Simulation summary

We ran r2SCAN on the (111) Ag2SeO4 surface (space group Fddd) (outermost layer Ag, subsurface O) and found that its calculated surface band gap is 0.75 eV.